At the RPBE level, interstitial O at the 52.2° Σ75 asymmetric GB in bcc W with (3 -4 0)/(2 -11 10) planes (site ranked 38 of 117 from the most stable by a learned potential, 0.66 solute atoms per nm²) (remark: not checked against measurements) shows a segregation energy from its most stable site in bulk W (negative if bound) of -1.93 eV.